DFT results

r2SCAN+SOC run on Nb3Au2 [I4/mmm], Sn incorporated on the Au sublattice, 1 in 10 finished: substitution energy = 0.49 eV
DFT-PBEsol run on Cs10AgAuO4Te2 [I4/mmm] finished: electron band mass = 0.52 m0